Simulation summary

## monoclinic Ba2SbBr [C2/c, #15]
r2SCAN+rVV10 results
formation energy from the elements: -1.8 eV/atom

## Li4Ca2ThAs4 [Immm]
DFT (r2SCAN) results
formation energy from the elements: -1.2 eV/atom

## trigonal Cu3P2Se8 [P-3m1, #164]
r2SCAN+rVV10 results
formation energy from the elements: -0.1 eV/atom

## monoclinic Tl3U2VSe6 (thallium uranium vanadium selenide) [C2/m, #12]
r2SCAN+rVV10 results
formation energy from the elements: -1.1 eV/atom

## monoclinic C13H10Cl2N2O [C2/c, #15]
r2SCAN+rVV10 results
formation energy from the elements: -0.1 eV/atom

## triclinic Mn8O21 (manganese oxide) [P-1, #2]
r2SCAN+U results
formation energy from the elements: -1.1 eV/atom

## Ti5Pd4P4 [I4/m]
DFT (r2SCAN) results
formation energy from the elements: -1.0 eV/atom

## orthorhombic intermetallic Sm3Bi7 [Immm, #71]
r2SCAN+rVV10 results
formation energy from the elements: -0.7 eV/atom

## orthorhombic Ca7Sn2GeN2 [Cmmm, #65]
DFT (r2SCAN) results
formation energy from the elements: -0.9 eV/atom

## CaCu6Ga12 [R-3m]
DFT (r2SCAN) results
formation energy from the elements: -0.1 eV/atom

## K3CeU3S8 [R-3m]
r2SCAN+rVV10 results
formation energy from the elements: -1.9 eV/atom

## La4Au3Sn [Pmm2]
DFT (r2SCAN) results
formation energy from the elements: -0.9 eV/atom

## trigonal MgPaPuO6 (magnesium protactinium plutonium oxide) [P-31c, #163]
DFT (r2SCAN) results
formation energy from the elements: -3.3 eV/atom

## trigonal Li2PrCoH8 (lithium praseodymium cobalt hydride) [P-3m1, #164]
DFT (r2SCAN) results
formation energy from the elements: -0.5 eV/atom

## rhombohedral intermetallic Mg3MnRh3 [R-3m, #166]
DFT (r2SCAN) results
formation energy from the elements: -0.4 eV/atom

## monoclinic NaInP2S7 [C2, #5]
DFT (r2SCAN) results
formation energy from the elements: -0.6 eV/atom